Density: theory against experiment

ThWB4 (Cmmm). Calculations give 11.23 g/cm³ with r²SCAN+rVV10 and 11.18 g/cm³ with DFT-r2SCAN. Experiment gives 11.25 g/cm³ (X-ray density, X-ray diffraction).

KNO2 (Cm). Calculations give 1.96 g/cm³ with r²SCANh, 1.86 g/cm³ with DFT-HSE06, 1.918 g/cm³ with DFT-PBEsol, 1.95 g/cm³ with DFT-r2SCAN and 2.05 g/cm³ with r²SCAN+rVV10. Experiment gives 1.915 g/cm³ (monoclinic).

UNi2 (P63/mmc). Calculations give 13.61 g/cm³ with DFT-PBE, 14.32 g/cm³ with DFT-PBEsol and 13.78 g/cm³ with DFT-r2SCAN. Experiment gives 13.46 g/cm³ (C14).

NbBe12 (I4/mmm). Calculations give 2.97 g/cm³ with DFT-r2SCAN and 2.96 g/cm³ with DFT-PBE. Measurements give 2.92 g/cm³ (X-ray) and 2.91 g/cm³ (tetragonal, theoretical density).